{"formula": "monoclinic rhodium silicide", "sg": "P2₁/c, No. 14", "xc": "rev-vdW-DF2", "enthalpy of formation [eV/atom]": -0.8, "experimental value": "RhSi (P213): formation enthalpy -122.17 kJ/mol"}
{"formula": "triclinic NaCaB₅O₆(OH)₆·5H₂O", "sg": "P-1, No. 2", "xc": "r2SCAN+rVV10", "elastic stiffness c33 [GPa]": 70.8, "elastic stiffness c44 [GPa]": 19.3, "elastic stiffness c66 [GPa]": 13.7}